monoclinic F1 La2 N1 Se1 (space group C2/m, No. 12) | PBEsol | formation energy -2.44 eV/atom
chalcopyrite AgAlS2 (space group I-42d) | rMS-RPBEl | formation energy -0.70 eV/atom
orthorhombic ordered In0.5Ga0.5As (space group Pmm2, No. 25) | PBEsol | formation energy 0.04 eV/atom
cubic La1 O6 Ra2 Ru1 (space group Fm-3m, No. 225) | HSE06 (remark: not the ground state) | formation energy -2.40 eV/atom